r²SCAN+rVV10 run on anatase TiO2 with 1 Al for Ti and 1 P for Ti in 8 formula units, lowest arrangement found, stress-free, space group P1 (remark: not checked against measurements) finished: average distance from Ti to its bonded neighbors = 1.922 angstrom, shortest Ti bond length = 1.736 angstrom, effective co-ordination number of titanium = 5.3, maximum displacement d_max of Ti from its ideal site = 0.41 angstrom, average distance from Al to its bonded neighbors = 1.881 angstrom, shortest Al bond length = 1.825 angstrom
r²SCAN+rVV10 run on rutile TiO2 with 1 Si for Ti in 8 formula units, (110) film clamped to the lattice of RuO2, space group P1 (remark: not checked against measurements; for one orientation of the dopants) finished: average distance from Ti to its bonded neighbors = 1.957 angstrom, shortest Ti bond length = 1.833 angstrom, effective co-ordination number of titanium = 5.6, maximum displacement d_max of Ti from its ideal site = 0.20 angstrom, average distance from Si to its bonded neighbors = 1.829 angstrom, shortest Si bond length = 1.798 angstrom
r²SCAN+rVV10 run on brookite-phase TiO2 with 2 aluminum substituted for titanium and 1 oxygen vacancy for every 16 formula units, single SQS, zero stress, space group P1 (remark: not checked against measurements; the brookite cell's phonons weren't tested) finished: average distance from Ti to its bonded neighbors = 1.936 angstrom, effective co-ordination number of titanium = 5.6, average distance from Al to its bonded neighbors = 1.842 angstrom, effective co-ordination number of aluminum = 4.9
r²SCAN+rVV10 run on TiO2 in the rutile structure, C2/c film, (111) orientation, in-plane lattice interpolated 50% from unstrained toward WO2 (remark: not checked against measurements) finished: average distance from Ti to its bonded neighbors = 1.950 angstrom, shortest Ti bond length = 1.852 angstrom, effective co-ordination number of titanium = 5.6, maximum displacement d_max of Ti from its ideal site = 0.17 angstrom, maximum displacement d_max of O from its ideal site = 0.02 angstrom
r²SCAN+rVV10 run on anatase TiO2:Zr (1 Zr_Ti per 16 f.u.), P-4m2, cell relaxed at zero pressure (remark: not checked against measurements) finished: average distance from Ti to its bonded neighbors = 1.948 angstrom, effective co-ordination number of titanium = 5.9, average distance from Zr to its bonded neighbors = 2.052 angstrom, effective co-ordination number of zirconium = 5.9
r²SCAN+rVV10 run on Dy-doped, O-deficient anatase TiO2 (2 Dy_Ti + 1 V_O in 16 f.u.), most stable of the configurations tested, unstressed, P1 space group (remark: not checked against measurements; the anatase cell is probably only metastable) finished: average distance from Ti to its bonded neighbors = 1.934 angstrom, shortest Ti bond length = 1.814 angstrom, effective co-ordination number of titanium = 5.6, maximum displacement d_max of Ti from its ideal site = 0.38 angstrom, average distance from Dy to its bonded neighbors = 2.207 angstrom, shortest Dy bond length = 2.104 angstrom
r²SCAN+rVV10 run on anatase-type TiO2 containing 2 interstitial H and 1 Ti-site Mg for every 16 formula units, most stable of the configurations tested, unstressed, P1 space group (remark: not checked against measurements) finished: average distance from Ti to its bonded neighbors = 1.944 angstrom, shortest Ti bond length = 1.800 angstrom, effective co-ordination number of titanium = 5.9, maximum displacement d_max of Ti from its ideal site = 0.13 angstrom, average distance from Mg to its bonded neighbors = 2.015 angstrom, shortest Mg bond length = 1.953 angstrom
r²SCAN+rVV10 run on N-doped anatase TiO2 (2 N on O sites and 1 O vacancy per 8 formula units), energetically most favorable arrangement found, stress-free cell (C2/m) (remark: not checked against measurements) finished: average distance from Ti to its bonded neighbors = 1.926 angstrom, effective co-ordination number of titanium = 5.3
r²SCAN+rVV10 run on rutile TiO2 supercell (16 formula units) containing 1 interstitial H plus 1 Sc substituting for Ti, most stable of the configurations tested, unstressed, P1 space group (remark: not checked against measurements; the rutile cell can't hold a distortion that may lower it) finished: average distance from Ti to its bonded neighbors = 1.951 angstrom, shortest Ti bond length = 1.844 angstrom, effective co-ordination number of titanium = 5.8, maximum displacement d_max of Ti from its ideal site = 0.21 angstrom, average distance from Sc to its bonded neighbors = 2.076 angstrom, shortest Sc bond length = 2.065 angstrom
r²SCAN+rVV10 run on Zr-substituted rutile TiO2 (1 Zr_Ti per 8-f.u. cell), (110) epilayer, biaxial strain +2%, SG Cm (remark: not checked against measurements; for one orientation of the dopants; its symmetry isn't settled) finished: average distance from Ti to its bonded neighbors = 1.950 angstrom, shortest Ti bond length = 1.808 angstrom, effective co-ordination number of titanium = 5.4, maximum displacement d_max of Ti from its ideal site = 0.26 angstrom, average distance from Zr to its bonded neighbors = 2.092 angstrom, shortest Zr bond length = 2.089 angstrom
r²SCAN+rVV10 run on TiO2 in the rutile structure, Imma phase under -3% (110) epitaxial strain (remark: not checked against measurements; functionals give different space groups) finished: average distance from Ti to its bonded neighbors = 1.913 angstrom, shortest Ti bond length = 1.839 angstrom, effective co-ordination number of titanium = 5.7, maximum displacement d_max of Ti from its ideal site = 0.21 angstrom, maximum displacement d_max of O from its ideal site = 0.05 angstrom
r²SCAN+rVV10 run on TiO2 (anatase, 8 f.u.) with Ti partially replaced by 1 Sc and 1 Ta, energetically most favorable arrangement found, stress-free cell (P-42m) (remark: not checked against measurements) finished: average distance from Ti to its bonded neighbors = 1.953 angstrom, shortest Ti bond length = 1.910 angstrom, effective co-ordination number of titanium = 6, maximum displacement d_max of Ti from its ideal site = 0.09 angstrom, average distance from Sc to its bonded neighbors = 2.052 angstrom, shortest Sc bond length = 2.021 angstrom